Simulation summary

Bi5Pd2 in #15 by r2SCAN+rVV10 => 4d-projected local density of states at the Fermi level per eV per palladium atom 0.23, 6s-projected local density of states at the Fermi level per eV per bismuth atom 0.043, 6p-projected local density of states at the Fermi level per eV per bismuth atom 0.46
Cr2O6Si in #58 by r2SCAN+U => 3d-projected local density of states at the Fermi level per eV per chromium atom 0.14, 3p-projected local density of states at the Fermi level per eV per silicon atom 0.005, 2p-projected local density of states at the Fermi level per eV per oxygen atom 0.049